DFT results

We ran r2SCAN on Ti3TaIn2 (P4/mmm, #123) and found that its 300 K lattice-scattering resistivity in the basal plane is 25.86 μΩ-cm, its phonon-limited electrical resistivity ρ_c at 300 K is 260.2 μΩ-cm, its electron-phonon coupling constant λ is 0.245 and its electronic mean free path ℓ at 300 K is 6.408 nm.
When YCu3P (P4mm, #99) is calculated with r2SCAN, the 300 K lattice-scattering resistivity in the basal plane is 14.96 μΩ-cm, the phonon-limited electrical resistivity ρ_c at 300 K is 14.32 μΩ-cm, the electron-phonon coupling constant λ is 0.227 and the electronic mean free path ℓ at 300 K is 11.70 nm.